HSE06 hybrid DFT run on alpha-MoB2 (P6/mmm), Sc substituting for Mo, 1 in 8 (remark: doubtful: it includes the strain energy of another functional's geometry) finished: substitution energy E_sub = -3.33 eV